DFT results

TaFeNi2 in P4/mmm, No. 123
functional: r2SCAN
interband ε2 (3 eV): 27
interband ε2 (5 eV): 9.8

LaAu2Al4Si in P4/nmm
functional: r2SCAN
elastic constant (C11): 170 GPa
elastic constant (C12): 78.5 GPa
elastic constant (C13): 77.9 GPa
elastic constant (C33): 176 GPa
elastic constant (C44): 69.6 GPa
elastic constant (C66): 75.3 GPa

Tl2BaFe3F12 in C2/m
functional: r²SCAN+U
other spins edge below the valence band top: 1.58 eV
other spins edge above the conduction band bottom: 0.09 eV

Pd5Ga2 in Pnma
functional: r2SCAN
permittivity at 633 nm (ε1): -5.9
permittivity at 633 nm (ε2): 23

Bi4V2O11 in C2, No. 5
functional: r2SCAN
electrons per atom (filled shells, Bi 6s): 1.8
band centre from the valence band top (filled shells, Bi 6s): -8.02 eV
electrons per atom (filled shells, Bi 6p): 1.3
band centre from the valence band top (filled shells, Bi 6p): -3.47 eV
electrons per atom (filled shells, V 3d): 2.9
band centre from the valence band top (filled shells, V 3d): -3.61 eV

Sc4FeIn in C2/c, No. 15
functional: r2SCAN
states at the Fermi level: 0.86 per eV per atom

Li2MgCdAs2 in P-4m2, No. 115
functional: r2SCAN
electron density of states mass: 0.14 m_e
effective density of conduction states at 300 K: 1.2e+18 per cm³
distance to the next conduction band: 0.42 eV
hole mass: 0.47 m_e
hole density of states mass: 1.1 m_e
effective density of valence states at 300 K: 2.9e+19 per cm³

BaFe(AsO4)2 in C2/m, No. 12
functional: r²SCAN+U
distance to the next valence band of its spin: 0.11 eV

CsPa(AsO4)2 in P-3m1, No. 164
functional: HSE06
calculated least direct gap: 4.71 eV
calculated band gap with spin-orbit coupling: 4.57 eV
calculated least direct gap with spin-orbit coupling: 4.57 eV

Cs2SrV3F12 in C2/m, No. 12
functional: r²SCAN+U
quadrupole coupling size (Sr): 51.7 MHz
highest NQR line (Sr): 8.34 MHz

V3CP in Cmcm, No. 63
functional: r2SCAN
mean Bader basin volume (V): 9.4 Å³
mean Bader basin volume (C): 10.7 Å³
mean Bader basin volume (P): 17.0 Å³

LiPaTiO5 in C2/c, No. 15
functional: r2SCAN
calculated band gap: 3.66 eV

SrNiSiN in P4/nmm, No. 129
functional: r2SCAN
remark: metallic, and in good metals electrons carry most of the heat
electronic thermal conductivity by Wiedemann Franz at 300 K: 16 W/(m K)
bulk over shear modulus: 2.12
longitudinal sound speed: 5.97 km/s
transverse sound speed: 3.22 km/s
mean sound speed: 3.59 km/s
Debye temperature: 429 K
minimum lattice thermal conductivity: 1.1 W/(m K)

La7AsBr12 in R-3, No. 148
functional: r²SCAN+rVV10
plasma frequency: 0.61 eV
rms Fermi velocity: 1.44 ×10⁵ m/s
resistivity times mean free path: 211 ×10⁻¹⁶ Ω m²
lowest plasma frequency: 0.45 eV
highest plasma frequency: 0.85 eV
resistivity times mean free path along best axis: 117 ×10⁻¹⁶ Ω m²

RbLiInF5 in C2/c, No. 15
functional: r2SCAN
mean Bader basin volume (Rb): 25.9 Å³
mean Bader basin volume (Li): 3.2 Å³
mean Bader basin volume (In): 11.2 Å³
mean Bader basin volume (F): 17.6 Å³

Y4CuAg3 in P4/mmm, No. 123
functional: r2SCAN
interband ε2 (3 eV): 5.6
interband ε2 (5 eV): 6.2